Computed values

r2SCAN meta-GGA run on CsRb2At3 [P-3m1], +0.5% biaxial strain in the (0001) plane finished: calculated electronic band gap = 3.6 eV
HSE06 hybrid DFT run on trigonal Ce2O2S [P-3m1, No. 164] (remark: doubtful) finished: calculated electronic band gap = 2.2 eV
DFT (PBEsol) run on rhombohedral AlGaIn3Sb5 [R3m, No. 160], shear strain of +3% between the [0001] and [1-100] directions finished: calculated electronic band gap = 0.0 eV
HSE12s run on tetragonal Hf2N [I41/amd, No. 141] finished: calculated electronic band gap = 0.0 eV